First-principles data

- tetragonal Zr₄NiZn₃ (#123): r2SCAN+SOC density of states within about 0.4 eV of the Fermi level 0.739 states/eV per atom
- tetragonal Lu₂Sc₄Al₂N (#139): DFT (PBEsol) density of states within about 0.4 eV of the Fermi level 0.798 states/eV per atom, shear modulus (Hill average) 55.70 GPa, Young's modulus (Hill average) 135.6 GPa, highest zone-centre vibration of the computed cell 477.2 cm⁻¹, energy of mixing from Sc6Al2N and Lu6Al2N in the Fm-3m structure 6.342 meV/atom, Poisson's ratio (Hill average) 0.217
- tetragonal Ca₂CoPt₃Si₄ (#115): DFT (r2SCAN) density of states within about 0.4 eV of the Fermi level 0.410 states/eV per atom, spin polarisation near the Fermi level 2.36 %, largest spin moment on one atom 0.998 μB
- Zr3Mo2 (I4/mmm): hybrid DFT (HSE06) density of states within about 0.4 eV of the Fermi level 1.092 states/eV per atom
- SnGeSi3 (C2/m): DFT (r2SCAN) density of states within about 0.4 eV of the Fermi level 0.059 states/eV per atom
- monoclinic Ta₃WS₇Se (#8), neutral vacant tantalum site (site 3 of 3), periodic cell with 36 atoms: DFT (r2SCAN) density of states within about 0.4 eV of the Fermi level 0.487 states/eV per atom
- tetragonal BaLaTi₂O₅ (#123): vdW-DF-cx density of states within about 0.4 eV of the Fermi level 0.364 states/eV per atom
- Ta4WTe10 (Cm), neutral Ta vacancy (site 4 of 4), 45-atom cell: r2SCAN+SOC density of states within about 0.4 eV of the Fermi level 0.563 states/eV per atom
- cubic Sc₃Ga (#221): DFT (PBEsol) density of states within about 0.4 eV of the Fermi level 1.302 states/eV per atom, shear modulus (Hill average) 40.82 GPa, Young's modulus (Hill average) 102.3 GPa, elastic constant C11 112.1 GPa, elastic constant C12 47.40 GPa, elastic constant C44 47.68 GPa
- Cr3Si-type V₃Pt, cobalt replacing vanadium, substituted fraction x = 1/24: DFT (r2SCAN) density of states within about 0.4 eV of the Fermi level 1.134 states/eV per atom
- BaMg5Au2 (Immm), In substituting for Mg (2-fold site), 1 in 20: hybrid DFT (HSE06) density of states within about 0.4 eV of the Fermi level 0.447 states/eV per atom
- tetragonal YGa₅Al (#123), calcium replacing yttrium, 25% Ca doping: DFT (LDA) density of states within about 0.4 eV of the Fermi level 0.369 states/eV per atom
- tetragonal LaGaAl₃ (#107), neutral vacant aluminum site (5-fold site), periodic cell with 45 atoms: hybrid DFT (HSE06) density of states within about 0.4 eV of the Fermi level 0.383 states/eV per atom
- trigonal Pd₃Au₄AgSn₈ (#164), zinc replacing tin (site 4 of 4), substituted fraction x = 1/24: BEEF-vdW density of states within about 0.4 eV of the Fermi level 0.384 states/eV per atom
- (010) orthorhombic Lu₂Pt surface (#62), film 4.6 angstroms in thickness: DFT (PBEsol) density of states within about 0.4 eV of the Fermi level 0.648 states/eV per atom
- BaPtZn3 (I4mm): vdW-DF2 density of states within about 0.4 eV of the Fermi level 0.486 states/eV per atom
- orthorhombic TaW₅Mo (#42), vanadium replacing tungsten (site 1 of 5), 10% V doping: r2SCAN+SOC density of states within about 0.4 eV of the Fermi level 0.450 states/eV per atom
- tetragonal Ba₂SrMg (#123): DFT (r2SCAN) density of states within about 0.4 eV of the Fermi level 1.189 states/eV per atom
- hexagonal SrRh₆GeAs₃ (#187), tin replacing arsenic, substituted fraction x = 1/9: DFT (r2SCAN) density of states within about 0.4 eV of the Fermi level 0.442 states/eV per atom
- trigonal Y₂Rh₃PdIn₂ (#156), neutral palladium self-interstitial, periodic cell with 32 atoms: DFT (PBEsol) density of states within about 0.4 eV of the Fermi level 0.582 states/eV per atom
- rhombohedral Sc₄IrPt₂Zn (#166): hybrid DFT (HSE06) density of states within about 0.4 eV of the Fermi level 0.375 states/eV per atom
- tetragonal Sr₂ZnGa₃Al₄ (#115), neutral vacant strontium site, periodic cell with 40 atoms: HSEsol density of states within about 0.4 eV of the Fermi level 0.246 states/eV per atom
- triclinic Zr₃Ti₃N (#1): DFT (r2SCAN) density of states within about 0.4 eV of the Fermi level 0.966 states/eV per atom, energy of mixing from Zr6N and Ti6N in the P-31m structure 41.86 meV/atom
- tetragonal MgLa₂Al (#123): OFR2 density of states within about 0.4 eV of the Fermi level 0.838 states/eV per atom
- hexagonal Ca₂Pd₆As₃ (#189): MGGAC density of states within about 0.4 eV of the Fermi level 0.315 states/eV per atom
- cubic VWCr₂ (#225): OFR2 density of states within about 0.4 eV of the Fermi level 0.602 states/eV per atom
- Cr (Pm-3n): hybrid DFT (HSE06) density of states within about 0.4 eV of the Fermi level 0.377 states/eV per atom
- Sc2TeS (R3m): LAK (remark: doubtful: the average over energy may be far from the value at the Fermi level itself, and can even change the other way) density of states within about 0.4 eV of the Fermi level 0.368 states/eV per atom
- monoclinic Si₇C (#6), magnesium replacing silicon (site 2 of 7), substituted fraction x = 1/28: AM05 density of states within about 0.4 eV of the Fermi level 0.141 states/eV per atom
- tetragonal SrMgPd₅P₂ (#123), neutral magnesium antisite on the strontium site, periodic cell with 36 atoms: DFT (PBEsol) density of states within about 0.4 eV of the Fermi level 0.334 states/eV per atom
- orthorhombic Ti₅GeSi₂ (#69): DFT (PBEsol) (remark: doubtful: it relaxed to a cell whose proportions differ from the given one's by over 8%) density of states within about 0.4 eV of the Fermi level 0.999 states/eV per atom
- tetragonal NbCrNi₁₄ (#123), manganese replacing nickel (site 1 of 5), substituted fraction x = 1/28: DFT (r2SCAN) density of states within about 0.4 eV of the Fermi level 0.995 states/eV per atom, spin polarisation near the Fermi level -34.78 %, net spin moment of the cell 18.7 μB, largest spin moment on one atom 3.694 μB